DFT results

Calculations on C$_{9}$H$_{13}$CuN$_{4}$S$_{4}$ (space group P$\bar{1}$) with r2SCAN+rVV10 yield an energy offset between the first and second valence bands of 0.06 eV. With r2SCAN meta-GGA, we obtain for Er$_{2}$(SeO$_{3}$)$_{3}$ (space group P$\bar{1}$) an energy offset between the first and second valence bands of 0.04 eV. Calculations on In$_{4}$ICl$_{3}$ (space group Cmmm) with r2SCAN+rVV10 yield an energy offset between the first and second valence bands of 0.13 eV. Calculations on Fr$_{2}$KI$_{3}$ (space group P$\bar{3}$m1) with r2SCAN+rVV10 yield an energy offset between the first and second valence bands of 0.00 eV. Calculations on Ba5Pt2O9 (space group P321) with r2SCAN meta-GGA yield an energy offset between the first and second valence bands of 0.01 eV. With r2SCAN+rVV10, we obtain for C$_{17}$H$_{17}$ClIN$_{3}$O (space group Cc) an energy offset between the first and second valence bands of 0.00 eV. Calculations on Pb$_{3}$Se$_{2}$Br$_{2}$ (space group C2/m) with r2SCAN+rVV10 yield an energy offset between the first and second valence bands of 0.66 eV. With r2SCAN+rVV10, we obtain for NaZn2AlSe4 (space group I-42m) an energy offset between the first and second valence bands of 0.08 eV. Calculations on RbNaBeCl$_{4}$ (space group P2$_{1}$/m) with r2SCAN+rVV10 yield an energy offset between the first and second valence bands of 0.13 eV. With r2SCAN meta-GGA, we obtain for Ca4NdO(BO3)3 (space group Cm) an energy offset between the first and second valence bands of 0.17 eV. With r2SCAN+rVV10, we obtain for FrAlP$_{2}$S$_{7}$ (space group C2) an energy offset between the first and second valence bands of 0.16 eV. With r2SCAN meta-GGA, we obtain for Ba(OH)Br (space group Pnma) an energy offset between the first and second valence bands of 0.03 eV.